DFT results

DFT (PBEsol) predicts that PtCo$_4$Nb [F$\bar{4}$3m] (-1.5% biaxial strain in the (001) plane) has a density of electronic states g(E) within roughly 0.2 eV on either side of the Fermi level of 1.685 states/eV per atom, an electron spin polarization in an energy window around E$_F$ of -63.34 %, a largest atomic spin magnetic moment of 1.056 μ_B, a magnetocrystalline anisotropy energy (MAE, easy axis positive) of -0.158 meV/atom, a MCA energy density (+ easy axis, − easy plane) of -2.152 MJ/m³ and an orbital magnetic moment of the most magnetic element of 0.043 μ_B. DFT-LDA predicts that Pt5Cu [P-62m] has a density of electronic states g(E) within roughly 0.2 eV on either side of the Fermi level of 1.618 states/eV per atom. SCAN+rVV10 predicts that AlSnIr$_2$Fe$_2$Ti$_2$ [P$\bar{4}$m2] (-1% uniaxial strain along [110]) has a density of electronic states g(E) within roughly 0.2 eV on either side of the Fermi level of 0.276 states/eV per atom, an electron spin polarization in an energy window around E$_F$ of 95.81 % and a largest atomic spin magnetic moment of 0.913 μ_B. r2SCAN meta-GGA gives Zn$_2$LaGeC [Cmcm] (+1.6% biaxial strain in the (001) plane) a density of electronic states g(E) within roughly 0.2 eV on either side of the Fermi level of 0.407 states/eV per atom, an E$_{strain}$ of 4.418 meV/atom and a mean in-plane normal stress in the tension-positive convention of 2.451 GPa. r2SCAN meta-GGA predicts that theta-Al2Cu [I4/mcm] (+2.4% biaxial strain in the (100) plane) has a density of electronic states g(E) within roughly 0.2 eV on either side of the Fermi level of 0.327 states/eV per atom, an E$_{strain}$ of 9.553 meV/atom and a mean in-plane normal stress in the tension-positive convention of 4.159 GPa. HISS gives HfMo3C2N2 [R-3m] (remark: doubtful: it relaxed to a cell whose proportions differ from the given one's by over 8%) a density of electronic states g(E) within roughly 0.2 eV on either side of the Fermi level of 0.562 states/eV per atom. DFT (PBEsol) predicts that Ru2RhNi2Ga5 [R-3m] (+1% uniaxial strain along [0001]) has a density of electronic states g(E) within roughly 0.2 eV on either side of the Fermi level of 0.422 states/eV per atom, an E$_{strain}$ of 0.803 meV/atom and an applied uniaxial stress (σ > 0 for tension) of 2.169 GPa. vdW-DF2 predicts that Ru$_8$Nb [I4/mmm] has a density of electronic states g(E) within roughly 0.2 eV on either side of the Fermi level of 1.169 states/eV per atom. r²SCAN+rVV10 predicts that IrRuLu$_2$ [Fm$\bar{3}$m] has a density of electronic states g(E) within roughly 0.2 eV on either side of the Fermi level of 0.399 states/eV per atom and a Fermi-surface average of v$_F$ of 8.621 10⁵ m/s. TM predicts that CuNiIr$_4$ [P3m1] (remark: doubtful: the cell isn't fully relaxed) has a density of electronic states g(E) within roughly 0.2 eV on either side of the Fermi level of 1.331 states/eV per atom. DFT (PBEsol) predicts that Ti4GeC2P [P-6m2] (-0.5% uniaxial strain along [11-20]) has a density of electronic states g(E) within roughly 0.2 eV on either side of the Fermi level of 0.384 states/eV per atom, an E$_{strain}$ of 0.265 meV/atom and an applied uniaxial stress (σ > 0 for tension) of -1.352 GPa. vdW-DF2 gives GaLiPdPt [P4mm] a density of electronic states g(E) within roughly 0.2 eV on either side of the Fermi level of 0.328 states/eV per atom and a Fermi-surface average of v$_F$ of 6.210 10⁵ m/s. r²SCAN+rVV10 predicts that Ni$_4$Au$_5$Pd [Cmmm] has a density of electronic states g(E) within roughly 0.2 eV on either side of the Fermi level of 0.943 states/eV per atom, an electron spin polarization in an energy window around E$_F$ of -66.90 % and a largest atomic spin magnetic moment of 0.702 μ_B. DFT-LDA gives NiMnS$_2$ [P$\bar{4}$m2] a density of electronic states g(E) within roughly 0.2 eV on either side of the Fermi level of 0.565 states/eV per atom and a Fermi-surface average of v$_F$ of 2.966 10⁵ m/s. DFT (PBEsol) predicts that Co$_2$Ir$_3$ [I4/mmm] has a density of electronic states g(E) within roughly 0.2 eV on either side of the Fermi level of 1.244 states/eV per atom, an electron spin polarization in an energy window around E$_F$ of 0.56 % and a largest atomic spin magnetic moment of 0.906 μ_B. DFT-LDA gives Nb2FeIr [P4/mmm] (on the lattice of Hf2FeIr) a density of electronic states g(E) within roughly 0.2 eV on either side of the Fermi level of 1.087 states/eV per atom, a Fermi-surface average of v$_F$ of 3.727 10⁵ m/s, an electron spin polarization in an energy window around E$_F$ of 21.75 % and a largest atomic spin magnetic moment of 1.977 μ_B. DFT (PBEsol) gives iron monosilicide [P2$_1$/c] a density of electronic states g(E) within roughly 0.2 eV on either side of the Fermi level of 0.899 states/eV per atom, an electron spin polarization in an energy window around E$_F$ of -22.05 % and a largest atomic spin magnetic moment of 0.802 μ_B. DFT (PBEsol) predicts that Ca$_2$N$_2$S [C2/c] has a density of electronic states g(E) within roughly 0.2 eV on either side of the Fermi level of 0.500 states/eV per atom. r2SCAN meta-GGA predicts that SbCuTe2 [P21/m] (on the lattice of NbCuTe2) has a density of electronic states g(E) within roughly 0.2 eV on either side of the Fermi level of 0.260 states/eV per atom. HSE06 hybrid DFT gives Au$_2$RuMg$_3$ [P4/mmm] a density of electronic states g(E) within roughly 0.2 eV on either side of the Fermi level of 0.272 states/eV per atom. DFT (PBEsol) gives CoRu$_7$ [Fm$\bar{3}$m] (-1.6% biaxial strain in the (001) plane) a density of electronic states g(E) within roughly 0.2 eV on either side of the Fermi level of 1.027 states/eV per atom, an E$_{strain}$ of 11.97 meV/atom and a mean in-plane normal stress in the tension-positive convention of -9.433 GPa. WC predicts that Cu$_2$Pd$_3$ [R$\bar{3}$m] has a density of electronic states g(E) within roughly 0.2 eV on either side of the Fermi level of 1.023 states/eV per atom. rev-vdW-DF2 gives B2 GaNi [Pm$\bar{3}$m] a density of electronic states g(E) within roughly 0.2 eV on either side of the Fermi level of 0.439 states/eV per atom and a Fermi-surface average of v$_F$ of 6.877 10⁵ m/s. WC predicts that SnCuSb$_2$ [I$\bar{4}$2d] (at 4.5 GPa) has a density of electronic states g(E) within roughly 0.2 eV on either side of the Fermi level of 0.481 states/eV per atom. MS0 predicts that TaK$_2$Br$_6$ [Fm$\bar{3}$m] (+2.4% uniaxial strain along [110], other dimensions held) has a density of electronic states g(E) within roughly 0.2 eV on either side of the Fermi level of 1.030 states/eV per atom. MVS predicts that V5Al4 [I4/mmm] (+1% biaxial strain in the (110) plane) has a density of electronic states g(E) within roughly 0.2 eV on either side of the Fermi level of 0.544 states/eV per atom. DFT (PBEsol) gives Ag$_5$Cu [Cmmm] (-3% biaxial strain in the (001) plane) (remark: doubtful: the k-mesh, or the interpolation on it, may be too coarse) a density of electronic states g(E) within roughly 0.2 eV on either side of the Fermi level of 0.266 states/eV per atom. r²SCAN+SOC predicts that BiAg$_6$Au$_2$ [Immm] (remark: doubtful) has a density of electronic states g(E) within roughly 0.2 eV on either side of the Fermi level of 0.252 states/eV per atom. r²SCAN+SOC gives Sr2IrPt3In4 [P-4m2] a density of electronic states g(E) within roughly 0.2 eV on either side of the Fermi level of 0.409 states/eV per atom. HSE06 hybrid DFT predicts that Li$_5$Ge [R32] has a density of electronic states g(E) within roughly 0.2 eV on either side of the Fermi level of 0.276 states/eV per atom. WC gives TaLuN$_2$ [P6$_3$/mmc] a density of electronic states g(E) within roughly 0.2 eV on either side of the Fermi level of 0.020 states/eV per atom. DFT-LDA predicts that FeIr4In3 [P4/mmm] (+1.2% biaxial strain in the (001) plane) has a density of electronic states g(E) within roughly 0.2 eV on either side of the Fermi level of 0.537 states/eV per atom, an electron spin polarization in an energy window around E$_F$ of -27.93 %, a largest atomic spin magnetic moment of 3.123 μ_B, an orbital magnetic moment of the most magnetic element of 0.109 μ_B, an E$_{strain}$ of 2.733 meV/atom and a mean in-plane normal stress in the tension-positive convention of 2.206 GPa.